First-principles data

Task: estimate the r2SCAN+U result for Ti₃O₅F (P1̄, No. 2).
Answer: band-gap shift per unit pressure -18.8 meV/GPa, calculated hydrostatic deformation potential of the gap (dE_g/dlnV) 3.21 eV, calculated rate of change of the minimum vertical gap with the natural logarithm of volume 3.47 eV, relative change in magnetic moment per unit volumetric strain, (dM/M)/(dV/V) 0.04 and K 171 GPa

Q: What does HSE06 give for Cs₂U₃MoO₁₂ (R3̄m, No. 166)?
A: The calculated band gap is 1.07 eV.

Q: What does r2SCAN give for HP-Bi₂O₃ (P31c, No. 159)?
A: The average Bi Bader charge is 1.87 e and the average O Bader charge is -1.25 e.

Task: estimate the r2SCAN result for Pt₄In (I4/m, No. 87).
Answer: interband part of Im ε(ω) at a photon energy of 0.5 eV 79, interband part of Im ε(ω) at a photon energy of 0.75 eV 55, interband part of Im ε(ω) at a photon energy of 1 eV 46, interband part of Im ε(ω) at a photon energy of 1.25 eV 38, interband part of Im ε(ω) at a photon energy of 1.5 eV 37 and interband part of Im ε(ω) at a photon energy of 2 eV 27

Q: What does r2SCAN shifted to the HSE06 gap give for Gd₃WO₆(BO₃) (P6₃, No. 173)?
A: The threshold energy for direct absorption of 1 per micrometer is 5.05 eV, the calculated absorption onset relative to the band gap is 0.23 eV, the threshold energy for direct absorption of 10 per micrometer is 5.44 eV, the linear absorption coefficient (direct transitions, 589 nm) is 0.00 per μm and the theoretical maximum power conversion efficiency of a 0.5 μm thick solar cell from direct absorption is 0.0 %.

Q: What does r2SCAN give for NaMgIrH₆ (P4̄3m, No. 215)?
A: The energy separation between the two highest valence bands is 0.00 eV.

Q: What does r2SCAN+rVV10 give for NaMgSbTe₃ (P2₁/m, No. 11)?
A: The cell volume per atom is 32.8 A^3/atom.

Task: estimate the r2SCAN result for Ti₆Si₂S (P6̄2m, No. 189) (remark: metallic, and in good metals electrons carry most of the heat).
Answer: Pugh ratio (K/G) 1.96, longitudinal speed of sound 7.51 km s⁻¹, shear-wave speed cs 4.14 km s⁻¹, average sound speed v_avg 4.61 km s⁻¹, Debye temperature (ΘD) 556 K and minimum lattice thermal conductivity κ_min 1.4 W m⁻¹ K⁻¹

Q: What does r2SCAN+rVV10 give for Sr₂Pt₃AuBi₄ (P4̄m2, No. 115)?
A: The optical absorption per unit volume of a small spherical particle in water between 400 and 700 nm is 20 μm²/μm³ and the optical absorption per unit volume of a small spherical particle in water between 700 and 1350 nm is 6.3 μm²/μm³.

Q: What does r2SCAN give for BaSi2 (P4332)?
A: The dNN(Si–Si) is 2.45 Å and the NN Ba–Si separation is 3.40 Å.

Task: estimate the r2SCAN result for K₂NaGa₃F₁₂ (R3̄m, No. 166).
Answer: valence-band hole effective mass within the ab plane 20 m_0 and hole eff. mass (c direction) 6.0 m_0

Q: What does r2SCAN give for In₁₂GaBi₃ (P4/mmm, No. 123)?
A: The CIE 1976 lightness is 92, the redness (a*) is 0.00, the CIELAB b* is -1 and the chroma in the CIE L*a*b* colour space is 1.